Calculated properties

Q: What does HISS give for pyrite iridium(IV) oxide?
A: The density of states within about 0.4 eV of the Fermi level is 0.525 states/eV per atom.

Task: estimate the r²SCAN result for Ge substituting for C in Zr₄RuAlC₂ (No. 187) (site fraction 1/8).
Answer: density of states within about 0.4 eV of the Fermi level 0.532 states/eV per atom